Calculated properties

r2SCAN predicts that cleavage along the (10-11) plane of hexagonal tantalum(III) nitride in P-62m (ε polymorph) (remark: this method missed its lab check; r2SCAN probably overstates the clean faces' magnetism; leaves out plastic flow and lattice trapping) has an ideally brittle (Griffith) mode I toughness, minimised over crack front orientation of 1.67 MPa m^0.5 and a Griffith K_Ic for the toughest crack-front direction of 1.71 MPa m^0.5. r²SCAN molecular dynamics predicts that the recoil ejection of Al from the surface of AlN(10-10) with one OH on each top Al and one H on each top N (individual trajectory of aluminum recoiling perpendicularly outward from 3.09 Å below the slab's highest atom, initial kinetic energy 24.74 eV, 4 Al–N bonds to the surface, 0 K, 0.93 nm² cell) has a change in potential energy ΔU at t = 4.11 fs of 2.09 eV, a change in potential energy ΔU at t = 8.5 fs of 4.30 eV, a change in potential energy ΔU at t = 12.38 fs of 5.00 eV, a change in potential energy ΔU at t = 17.34 fs of 6.58 eV, a change in potential energy ΔU at t = 22.76 fs of 9.22 eV and a change in potential energy ΔU at t = 27.68 fs of 11.15 eV. ωB97X-D3(BJ) gives the transition state for the gas-phase abstraction reaction B(CH3)3 + CH3 → B(CH2)(CH3)2 + CH4 (S = 1/2 pathway) a length of the C-H bond being cleaved of 1.28 Å, a MBO of the breaking C–H bond of 0.56, a distance between the C and H atoms of the bond being made of 1.44 Å and a C–H Mayer bond order (forming bond) of 0.44. PBEsol predicts that Si self-diffusion along the Σ3 (112)[1-10] symmetric tilt grain boundary in diamond-cubic Si (charge 0) (remark: not checked against measurements) has a silicon vacancy migration barrier in the [1-10] direction of 0.88 eV, a silicon vacancy migration barrier in the [11-1] direction of 1.44 eV and an activation energy for Si self-interstitial migration along [1-10] of 0.41 eV. HSE06 on r²SCAN geometries predicts that an O atom (bonded to 4 Zn at 1.93 to 2.07 Å) (the higher in coupling of 2 such) in amorphous In-Zn-O with In:Zn = 1:3 (quenched, defect-free, sample ID 5) (remark: such values missed their lab check; a learned potential made the glass) has a C_Q(¹⁷O) of 2.06 MHz. HSE06 on r²SCAN geometries predicts that a Ga atom (bonded to 4 O and 1 H; to 4 O without the defect; 1.72 Å from the defect) at interstitial H (charge -1; as H on metal; nearest metals Ga at 1.6 Å, Ga at 1.7 Å, Ga at 2.7 Å, Ga at 3.1 Å and Ga at 3.1 Å) in amorphous In-Ga oxide (In:Ga = 1:5) (remark: such values missed their lab check; a learned potential made the glass; usually not the lowest form at this charge) has a nuclear quadrupole coupling constant C_Q of ⁷¹Ga of -5.9 MHz. r²SCAN on HSE06 geometries gives the Ga_Zn–Li_Zn pair in monoclinic indium gallium zinc oxide in P2/m (Ga and Zn ordered in rows, charge +1, spin 1/2, about C1 symmetry, nucleus: Ga with 5 O at 1.87 to 2.12 Å, 1.92 Å from the atom with the most spin) a site spin magnetisation (Voronoi-cell integration) of -0.011 electrons. r²SCAN+rVV10 predicts that GaEt3 adsorbed on α-cristobalite SiO2(101) with 4.9 F per nm² (molecular adsorption, coverage 0.61 nm⁻²) (remark: not checked against measurements) has an E_ads (negative for stable adsorption) of -0.61 eV. PBEsol (partly with r²SCAN force constants) + T-matrix and Boltzmann transport gives P_Al in zincblende aluminium antimonide (net charge +1, 1 unpaired e⁻, 1E20 defects/cc, free-carrier scattering omitted) (remark: the same calculation in r2SCAN missed its lab check on dopants that give free carriers; the defect's scattering is probably a little low; leaves out scattering by the defect's spin or reorientation; from a small supercell, whose images affect the defect strongly) a phonon thermal conductivity kph at 300 K for a Casimir length of 20 nm of 3.94 W/(m·K), a phonon thermal conductivity kph at 300 K for a Casimir length of 100 nm of 8.04 W/(m·K) and a phonon thermal conductivity kph at 300 K for a Casimir length of 1000 nm of 14.4 W/(m·K). PBEsol ΔSCF on r²SCAN+rVV10 geometries gives an N atom (bonded to H and 2 C, and to Ru of the surface) of intact adsorbed HNEt2 on adsorbate-free Ru(0001) (adsorbate coverage of 0.99 per nm²) (remark: not checked against measurements) a core-level N 1s binding-energy shift (relative to N bonded to H and 2 C in gaseous HNEt2, after adding the adsorbate-free surface's work function) of 0.29 eV. PBEsol predicts that an isolated Nb adatom on Rh(100) (remark: the same calculation in r2SCAN+rVV10 missed its lab check on metal adatoms; the adatom is metastable, as it's lower once it enters or rearranges the surface) has an adatom adsorption energy, E_ads = E(slab+atom) − E(slab) − E(atom) of -8.316 eV. rev-vdW-DF2 gives AlCl3 adsorbed on the mixed aluminum/scandium-terminated (111) face of Al3Sc already carrying 16.4 aluminum adatoms per square nanometer (A = 1.16 nm²) (remark: the surface itself rearranges; an adsorbed state may be short-lived) a net charge of the adsorbed species by Bader analysis of -1.24 e, an adsorption-induced work function change of 0.31 eV and a harmonic ν_max of the adsorbate of 321 cm^-1. r2SCAN gives an O atom (bonded to 1 In, 1 Ga and 1 Zn; 3.66 Å from the defect) at an O vacancy holding one H (charge -1; as H on metal; the missing O was bonded to 3 In; nearest metals In at 1.9 Å, In at 2.0 Å, In at 2.4 Å, In at 3.0 Å and Ga at 3.5 Å) in amorphous 3:2:1 indium-gallium-zinc oxide (remark: such values missed their lab check; a learned potential made the glass; metals trap two of the electrons, and in HSE06 such forms are almost never as stable as charge +1) a C_Q(¹⁷O) of 5.99 MHz and an EFG tensor asymmetry of 0.38. r²SCAN+rVV10 gives Na_i in stibnite diantimony trisulfide in Pnma a d_min(Na–S), q = +1 of 2.71 Å. r²SCAN+rVV10 with HSE06 band edges gives Fe_i in 2H-molybdenum(IV) selenide in P6_3/mmc (remark: a lower state may be missing; such peaks were too low in GaN) a luminescence band maximum for radiative capture of a hole by the defect with charge 0 of 0.81 eV. r²SCAN + Landauer transport predicts that interstitial C at the asymmetric 35.4° grain boundary (1 -4 1)/(-11 -4 5) (Σ27) in fcc Ir (site ranked 134 of 148 from the most stable by a learned potential, 1.06 solute atoms per nm²) (remark: this method missed its lab check on pure metals' clean boundaries) has an increase in resistance-area product over the clean boundary of 0.008 fΩ m², an ASR (area-specific resistance) of 0.630 fΩ m², a mean electron reflectivity seen from the (1 -4 1) grain of 56.6 %, a mean electron reflectivity seen from the (-11 -4 5) grain of 55.7 % and a Landauer G/A of 0.8918 ×10¹⁵ S/m². PBEsol at r²SCAN's lattice predicts that the Be_Ga–P_N pair in wurtzite gallium mononitride (charge +1, C1 symmetry, local vibrational mode: the 3rd highest of 8, mainly a stretch of P-Be, in a phonon gap) (remark: its lab check passed, but had no case like this) has a harmonic wavenumber ν̃ of 504 cm^-1. G0W0@ωB97X-D3(BJ)//ωB97X-D3(BJ) gives gaseous IrHF2 (name: difluorohydridoiridium) (remark: not checked against measurements) a negative of the energy of occupied level 1 relative to vacuum, counted from the highest, degenerate levels grouped of 10.0 eV, a negative of the energy of occupied level 2 relative to vacuum, counted from the highest, degenerate levels grouped of 10.7 eV, a negative of the energy of occupied level 3 relative to vacuum, counted from the highest, degenerate levels grouped of 10.7 eV, a negative of the energy of occupied level 4 relative to vacuum, counted from the highest, degenerate levels grouped of 11.0 eV, a negative of the energy of occupied level 5 relative to vacuum, counted from the highest, degenerate levels grouped of 11.5 eV and a negative of the energy of occupied level 6 relative to vacuum, counted from the highest, degenerate levels grouped of 11.8 eV. r²SCAN-D4/SMD//B3LYP-D4 with no outer waters predicts that the aqueous-phase ligand substitution [Ba(H2O)9]²⁺ + Br⁻ → [BaBr(H2O)7]⁺ + 2 H2O (remark: the same calculation in ωB97M-V/SMD missed its lab check; the method's mean absolute error on like measurements is 10.1 log units) has a log K for binding at 25 °C of 3.8. optB86b-vdW on r²SCAN geometries gives Sb diffusing by the vacancy mechanism in orthorhombic iridium monosilicide in Pnma (Si sublattice, paired with V_Si, lattice parameters b < a < c) (remark: not checked against measurements; an upper bound; activation energies built on it missed their lab check) a migration energy along [010] of 1.47 eV, an upper bound on the barrier to 3D long-range migration, Em of 3.01 eV and a highest transition-state energy among the impurity hops, referenced to the ground-state impurity–vacancy complex of 1.27 eV. rev-vdW-DF2 on r²SCAN+rVV10 geometries gives the reaction La-O + CH3OH → La-OCH3 + H-O of one molecule with one La-O bond in vitreous La2Si2O7 (attack at La in 8-fold O coordination, breaking a typical 2.64 Å bond to O, which has 1 Si and 3 La nearest neighbors and bond angles of 94°, 98° and 113° with that bond) (remark: not checked against measurements; a learned potential made the glass; other bonds change too; the search is unsure in glasses with a metal) a pre-reaction complex (PRC) formation energy from the free gas molecule and the empty glass host of 0.99 eV. r²SCAN on HSE06 geometries predicts that the Nb_Zr–Sc_Zr pair in monoclinic zirconium(IV) oxide in P2_1/c (charge +1, spin 1/2, about C1 symmetry, nucleus: O with 3 Zr at 2.06 to 2.23 Å, 2.61 Å from the atom with the most spin) (remark: a lower, rearranged state exists; in a test radical the isotropic part was over 25% off the all-electron value) has an isotropic ¹⁷O hyperfine constant A_iso of -20.7 MHz and a ¹⁷O anisotropic hfi parameter (A∥ − a)/2 of -17.1 MHz. LAK on r²SCAN geometries predicts that an O atom (bonded to 4 In; to 3 In without the defect; 2.64 Å from the defect) at interstitial H (charge -1; as H on metal; nearest metals In at 2.0 Å, In at 2.1 Å, In at 2.4 Å, In at 2.8 Å and In at 3.3 Å) in amorphous-phase In2O3 (remark: such values missed their lab check; a learned potential made the glass; usually not the lowest form at this charge; the sign means little, as η is near 1) has a C_Q(¹⁷O) of -2.98 MHz. RPBE on rescaled rev-vdW-DF2 geometries predicts that inward diffusion of N at the W(100) surface (1.2 N atoms/nm², from its most stable site on the surface to that up to 2.15 Å deep) (remark: the same calculation in rev-vdW-DF2 missed its lab check) has an overall electronic energy barrier (w/o ZPVE) of 4.50 eV. r2SCAN predicts that an O atom (bonded to 2 In, 1 Ga and 1 Zn; to 1 In, 1 Ga and 1 Zn without the defect; 3.79 Å from the defect) at an O vacancy holding one H (charge +1; as H on metal; the missing O was bonded to 1 In, 1 Ga and 1 Zn; nearest metals Zn at 1.9 Å, In at 2.2 Å, In at 3.0 Å, Zn at 3.1 Å and Zn at 3.1 Å) in amorphous 2:1:3 indium-gallium-zinc oxide (remark: such values missed their lab check; a learned potential made the glass; includes a lasting rearrangement of the glass) has a C_Q(¹⁷O) of 3.36 MHz and an EFG tensor asymmetry of 0.39. r²SCAN+rVV10 gives a surface Si atom (bonded to 3 N, and to O of the adsorbate; 0.3 Å below the adsorbate-free surface's top heavy atom) beside intact adsorbed dicobalt hexacarbonyl tert-butylacetylene on bare (0001)-oriented β-Si3N4 surface (adsorbate coverage of 0.67 per nm²) (remark: the surface is metastable, as it has a lower form; partly dissociated, with a bond stretched by over 18%; at best metastable, as a reacted form is lower; a bond of the surface opens) a length of the shortest silicon–nitrogen bond of 1.70 Å, a largest bonded Si–N distance of 1.74 Å and a silicon–oxygen bond distance to the adsorbate of 1.65 Å. r2SCAN gives an O atom (bonded to 2 In and 2 Zn; to 1 In and 3 Zn without the defect; 2.64 Å from the defect) at an O vacancy holding two H (charge +2; as one H on metal and a hydroxyl; the missing O was bonded to 1 In and 2 Zn; nearest metals Zn at 1.9 Å, Zn at 2.0 Å, In at 2.2 Å, Zn at 2.7 Å and Zn at 3.1 Å) in amorphous 5:1:6 indium-gallium-zinc oxide (remark: not checked against measurements; a learned potential made the glass; without the cell's charged background, about 0.2 eV higher per unit of positive charge; with the core hole its sign may differ) an O 1s binding energy shift without final-state effects, relative to the O average in the defect-free film of 0.01 eV and an initial-state O 1s core-level binding energy shift relative to the same atom in the defect-free structure of 0.08 eV. r²SCAN + T-matrix and Boltzmann transport gives B_Ga in corundum-type gallium sesquioxide (q = +4, B relaxed off-site, no electron–phonon scattering, defect density 1e20 cm⁻³, isotropic average) (remark: this method missed its lab check on dopants that give free carriers; the defect's scattering is probably a little low; rough, as an atom is too loosely held to be harmonic) a relative lowering of the 300 K lattice thermal conductivity of 42 % and an additional thermal resistivity at 300 K of 45 m K/kW. r²SCAN+rVV10 gives the reaction O(surface) + Cl2(g) → 2 Cl(surface) + 1/2 O2(g) on initially bare Cu2O(111), after replacing 7.3 O per nm² by 2 Cl each (1.24 nm² cell) (remark: not checked against measurements; a rebuilt layer, which a real surface needn't reach) a mean reaction energy between zero coverage and this coverage of -1.40 eV. rev-vdW-DF2 gives AbC AcB-stacked HfSSe on HfS2, with HfSSe ordered S-Hf-Se from the bottom (stacking sequence read from the bottom up, capital letters denote anions, lattice-matched by strain) (remark: not checked against measurements; sensitive to the choice of valence shells) a vertical distance between the nearest atomic planes of adjacent layers of 3.022 Å. r²SCAN on r²SCAN+rVV10 geometries predicts that the reaction Sn-O + NH3 → Sn-NH2 + H-O of one molecule with one Sn-O bond in vitreous SnO2 (one typical bond, r = 2.06 Å, θ(Sn–O–Sn) = 119°/131° to it, nearest neighbors of attacked Sn: 5 O, of leaving O: 3 Sn) (remark: barely checked against measurements; a learned potential made the glass; other bonds change too; probably about 0.2 eV too low, to judge by coupled cluster on molecules; the search is unsure in glasses with a metal) has an energy of the activated complex relative to the free gas and the bare glass of 3.01 eV and an ETS − E(lowest state of the molecule beside the bond) of 0.75 eV. r²SCAN ΔSCF on r²SCAN+rVV10 geometries predicts that a surface Hf atom (bonded to 5 O, and to Cl of the adsorbate; 1.2 Å below the adsorbate-free surface's top heavy atom; one of 2 alike) beside reacted AlCl3 (split into AlCl2 (on Hf and O) and Cl (on Hf)) on clean monoclinic HfO2(001) surface (adsorbate coverage of 0.95 per nm²) (remark: its lab check passed, but had no case like this; the surface is metastable, as it has a lower form; its calibration, in a metal, may not carry over; other products may be lower; less sure for a transition metal in a compound) has a BE(Hf 4f7/2) relative to E_vac of the surface prior to adsorption (single-line experimental calibration) of 22.21 eV.